Simulation summary

When Sc single atom on free-standing 1L 1T-PtSe₂ with one V_Pt (where it lands from above) is calculated with r2SCAN+rVV10 (remark: the atom pulls one of the sheet's from its place), the atoms-in-molecules (AIM) charge on Sc is 1.79 e, the Hirshfeld moment on Sc is 0.02 μ_B, the net spin moment is 1 μ_B and the shortest Sc–Se interatomic distance is 2.70 Å.
When vacancy-mediated migration of Sc in TiC (Fm3̄m) (on Ti's site, paired with a vacancy of Ti) is calculated with r2SCAN, the net atomic charge of Sc from Bader analysis, lowest-energy state is 1.65 e, the m_Sc, lowest-energy state is 0 μ_B, the relaxation volume Ω_rel of the lowest-energy state is 2.6 Å^3 and the shortest Sc–C interatomic distance in the most stable configuration is 2.21 Å.
When vacancy-mediated migration of Sc in NiSi₂ (Fm3̄m) (starting from Sc on Ni's site and a vacancy of Ni, whose lowest pair has Sc moved to Si's site) is calculated with r2SCAN, the net atomic charge of Sc from Bader analysis, lowest-energy state is 1.49 e, the m_Sc, lowest-energy state is 0 μ_B, the relaxation volume Ω_rel of the lowest-energy state is 10.0 Å^3, the shortest Sc–Si interatomic distance in the most stable configuration is 2.57 Å and the shortest Sc–Ni interatomic distance in the most stable configuration is 2.74 Å.
When one Sc atom on free-standing monolayer 1H-MoTe2 with one Te vacancy in the upper face (where it lands from below) is calculated with r2SCAN+rVV10, the atoms-in-molecules (AIM) charge on Sc is 1.22 e, the Hirshfeld moment on Sc is 1.02 μ_B, the net spin moment is 1 μ_B and the shortest Sc–Te interatomic distance is 2.76 Å.
When a F atom occupying an O lattice site paired with a N atom occupying an O lattice site (FO–NO) in bixbyite Sc₂O₃ (charge 0, atom: Sc with 1 N at 2.03 Å, 4 O at 2.03 to 2.21 Å and 1 F at 2.33 Å, 2.0 Å from the defect) is calculated with r2SCAN, the net Bader charge on Sc in the ground state is 2.02 e and the Δq_Bader(Sc) relative to the pristine bulk is -0.05 e.
When (111) cleavage with Sc replacing Rh atoms at the fracture plane in Rh (Fm3̄m) (4.0 Sc per nm² or 1 per 4 primitive cells of the plane, neutral cell, cut between atomic planes 2.19 Å apart, with Sc in the crystal before cleaving) is calculated with r2SCAN (remark: r2SCAN probably overstates the clean faces' magnetism), the partial charge on scandium from Bader analysis is 1.56 e, the d_min(Sc-Rh) is 2.687 Å and the expansion perpendicular to the sheet is 0.12 Å.